Formula, System, Functional, Remark, Result
"OH-covered m-HfO2(-111) (terminal hydroxyls: 2.3 nm⁻², bridging hydroxyls: 2.3 nm⁻²)", "bis(ethylcyclopentadienyl)ruthenium adsorbed on a full inhibitor layer of (dimethylamino)trimethylsilane (bound by SiMe3(NMe2) + H* → SiC3H9* + C2H7N; 3.1 per nm²), less one molecule per cell,, 1.31 nm² cell, gas at 10 Pa", transition-state theory on rev-vdW-DF2//r2SCAN+rVV10, not checked against measurements; the reference layer relaxed to a lower form; with estimated vibrations, "log10 of the equilibrium fractional coverage by the intact molecule at 250 °C, ignoring reactions -11.1"
bare Pt(111), "reaction HfCl4 → HfCl3* + Cl* at a full inhibitor layer of aniline (bound by aniline → aniline*; 1.8 per nm²), 1.67 nm² cell, gas at 10 Pa", transition-state theory on optB88-vdW//r2SCAN+rVV10, "not checked against measurements; from a constrained structure, not a true saddle; the top may be a constrained point on the way into the layer; with estimated vibrations", "lg(k_rev/s⁻¹), T = 250 °C 3.7"
amorphous Si3N4 surface with 4.3 NH2 nm⁻² and 4.3 NH nm⁻², "reaction [C6H12BO2]* + Ru(tmm)(CO)3 → [C6H12BO2]Ru(tmm)(CO)2* + CO (Ru(tmm)(CO)3 = tricarbonyl(trimethylenemethane)ruthenium) at a full inhibitor layer of pinacolborane (bound by HBpin + H* → BC6H12O2* + H2; 1.7 per nm²), less one molecule per cell,, 1.16 nm² cell", r2SCAN+rVV10, one patch of a glass that a learned potential made; the slab has a lower form, transition-state Bader charge of the reacting O atom -1.33 e; transition-state Bader charge of the reacting Ru atom 0.88 e; transition-state Bader charge of the reacting C atom 1.15 e
wurtzite-type CoO(0001) surface with a bridging OH coverage of 5.7 nm⁻² (model of the native oxide of Co), "reaction O-[C6H11]* + HfCl4 → O-HfCl3* + [C6H11]Cl* at a full inhibitor layer of 3-hexyne (bound by hexyne + H* → C6H11*; 2.8 per nm²), less one molecule per cell,, 1.40 nm² cell, gas at 10 Pa", transition-state theory on HSE06-D3(BJ)//r2SCAN+rVV10, "not checked against measurements; an unconfirmed saddle; other bonds change too; the product can fall back, so it assumes a further step that takes 1 s; with estimated vibrations", "log10 of the site-normalized net reaction rate in s⁻¹ at 150 °C, with competing channels neglected -28.4; log10 of the site-normalized net reaction rate in s⁻¹ at 250 °C, with competing channels neglected -20.5; log10 of the site-normalized net reaction rate in s⁻¹ at 350 °C, with competing channels neglected -15.1"
wurtzite ZnO(0001) surface hydroxylated with 5.6 OH/nm² at bridging sites, "MoF6 adsorbed, 1.08 nm² cell, gas at 10 Pa", transition-state theory on ωB97M-V//r2SCAN+rVV10, not checked against measurements; includes a rearrangement of the surface; the polar slab has an unscreened field, "log10 of the equilibrium fractional coverage by the intact molecule at 250 °C, ignoring reactions 0.0"
hydroxylated rutile SnO2(110) with terminal and bridging OH at 4.7 and 4.7 per nm² respectively, "reaction O-H* + MoF6 → O-MoF5* + HF, 1.29 nm² cell, gas at 10 Pa", transition-state theory on ωB97M-V//r2SCAN+rVV10, "r2SCAN+rVV10 missed its lab check on sticking probabilities; a lower path may exist; a proton moves first, over the path's highest saddle; includes a surface proton's move; other bonds change too; sensitive to the slab's thickness", "Arrhenius activation energy for reaction from the adsorbed state (250 °C) 0.34 eV; log k (base 10, k in s⁻¹) for the surface reaction from the adsorbed state at 250 °C 10.3"
bare Cu(111) versus amorphous HfO2 with 6.7 F per nm², "initial uptake of tetrakis(ethylmethylamido)hafnium with no inhibitor, precursor at 10 Pa", transition-state theory on optB88-vdW//r2SCAN+rVV10 (no better than guessing on published processes), "r2SCAN+rVV10 missed its lab check on sticking probabilities; first steps on ideal surfaces, not a film's selectivity; one patch of a glass that a learned potential made; the slab has a lower form; this approach missed its lab check on selectivity; uptake on Cu(111) may be too high; uptake on fluorinated HfO2 may be too high", decadic logarithm of the precursor uptake rate on Cu(111) divided by that on fluorinated HfO2 at 150 °C 0.0; decadic logarithm of the precursor uptake rate on Cu(111) divided by that on fluorinated HfO2 at 250 °C 0.0
clean (110) facet of W, "tetrakis(dimethylamido)hafnium adsorbed on a full inhibitor layer of benzoic acid (bound by PhCOOH → C7H5O2* + ½ H2; 2.0 per nm²), less one molecule per cell,, 1.48 nm² cell", r2SCAN+rVV10, -, "d(N_ads–W_surf), shortest 2.26 Å; d(Hf_ads–W_surf), shortest 2.89 Å; z-position of the precursor Hf relative to the top heavy atom of the undisturbed layer 0.4 Å; net Bader charge of the adsorbed molecule -0.20 e"